Computed values

compound & symmetry & system & theory & remark & result \\
\hline
NaBeSb (sodium beryllium antimonide) & P6_3/mmc & neutral Sb vacancy, 24-atom simulation cell, -1.6% equibiaxial strain parallel to (0001) & r²SCAN+D4 & - & largest spin moment on one atom 0.072 μB \\
SnGe3O8 & Immm & neutral Ge vacancy (site 2 of 2), 36 atoms/cell & GGA-PBEsol & - & net spin moment of the cell 3.926 μB; largest spin moment on one atom 0.348 μB \\
In4GaP5 (indium gallium phosphide) & Imm2 & (100)-oriented surface, 6.1 Å thin film & HSE06@PBE & - & ionization potential 5.6 eV \\
NbW2S4Se2 & Cm & I atom occupying a S lattice site (site 3 of 4), 1 out of 12 & r²SCAN+D3(BJ) & - & lattice constant a 12.84 Å; lattice constant b 3.289 Å; lattice constant c 9.943 Å; mean distance from the doped site to its 3 nearest neighbours 2.714 Å; change in volume per atom 3.965 % \\
chalcopyrite copper gallium diselenide & - & (110)-oriented surface, 10.0 Å thin film & r²SCAN+D3(BJ) & - & ionization potential 5.3 eV \\
Si2GeSn & R3m & (11-20)-oriented surface, H-terminated 8.2 Å slab & GGA-PBE & - & ionization potential 4.6 eV \\
GeSi2 & P-3m1 & Ga atom occupying a Ge lattice site, 1 out of 8 & optB88-vdW & doubtful: it includes the strain energy of another functional's geometry & substitution energy 0.4 eV \\
3R-MoS2 & R3m & sheet, 2 layers & PBE+D3(BJ) & doubtful & electron effective mass 0.77 m_e \\